Simulation summary

The band of the N-C stretch of CH2 bonded to C and N (mixed with the antisymmetric Si-N stretch of N bonded to two C and two Si; the 3rd highest in wavenumber of 3 such; one mode per cell) at the reacting site after the step Hf(NEtMe)4 → Hf(NEtMe)3* + NEtMe* on bare α-quartz SiO2(0001), closed by siloxane bridges (1.4 nm² surface cell) was studied in r²SCAN+rVV10 (remark: the product may have lower forms; less sure, as it couples to atoms that were held), where its proportion of the band due to the named motion equals 28 %.